Calculated properties

ωB97X-D3(BJ) gives gaseous V(SMe)4⁻ (triplet, anion of: tetrakis(methanethiolato)vanadium) a Hirshfeld partial charge on vanadium of 0.18 e, a Hirshfeld charge on each methanethiolato ligand of -0.29 e, an unpaired spin population on vanadium from Hirshfeld analysis of 1.83 and a Hirshfeld spin population on each methanethiolato ligand of 0.04.